scandium antimonide (space group P6<sub>3</sub>/mmc) / rVV10 / computed energy band gap: 0.0 eV
Y<sub>2</sub>CS (space group R3m) / r²SCAN / mean atomic volume: 19 Å³ per atom
ordered NdCd<sub>0.5</sub>Hg<sub>0.5</sub> (space group P4/mmm), superlattice, 1/1 stacking / r²SCAN (remark: doubtful: the cells may be in different spin or electronic states, so their differences needn't come from the stated change) / electronic density of states near the Fermi level (within about 0.4 eV): 1.493 states/eV per atom / DOS spin polarization near E<sub>F</sub>: 58.69 % / largest local spin magnetic moment μ<sub>spin</sub>: 3.482 Bohr magnetons
Al<sub>2</sub>Pd<sub>4</sub>NbTi (space group P-6m2), superlattice, 1/1 stacking / TPSS / electronic density of states near the Fermi level (within about 0.4 eV): 0.631 states/eV per atom
Heusler TiFe<sub>2</sub>Ge / HSE / computed energy band gap: 1.8 eV
Ru<sub>5</sub>Cr (space group P4/mmm) / GGA-PBEsol / electronic density of states near the Fermi level (within about 0.4 eV): 1.163 states/eV per atom
Ba<sub>2</sub>CPNIBr (space group Cm), superlattice, 1/1 stacking / GW (G0W0 from HSE06) / computed energy band gap: 4.5 eV
InB<sub>2</sub> (space group P6/mmm) / r²SCAN / electronic density of states near the Fermi level (within about 0.4 eV): 0.261 states/eV per atom / Voigt–Reuss–Hill shear modulus: 43.84 GPa / E<sub>VRH</sub>: 116.7 GPa / stiffness matrix element C11: 337.3 GPa / stiffness matrix element C12: 75.81 GPa / stiffness matrix element C13: 84.14 GPa